{"formula": "free-standing (001) slab of polar orthorhombic (Pca21) ZrO2 with 6 cation layers", "case": "P ∥ c, 1×2 supercell of area 53 Å², 2 OH⁻/H⁺ adsorbate pairs on the +/− polar faces, 1 Sr on Zr sites plus 1 V_O, dopants in the first cation layer at the + face", "xc": "PBEsol on r2SCAN+rVV10 geometries", "remark": "not checked against measurements; sensitive to the arrangement of H", "change in vacuum-level offset upon doping (positive-polarization face minus negative-polarization face) [eV]": 0.52}